{"formula": "monoclinic Mg3Rh2Zn4", "sg": "C2/m", "case": "(100) surface plane, thickness t = 16.6 Å", "xc": "DFT-PBEsol", "density of states within about 0.2 eV of the Fermi level [states/eV per atom]": 0.348}
{"formula": "orthorhombic TaIr5", "sg": "Cmmm", "case": "(010) surface plane, thickness t = 5.8 Å", "xc": "vdW-DF2", "density of states within about 0.2 eV of the Fermi level [states/eV per atom]": 1.039}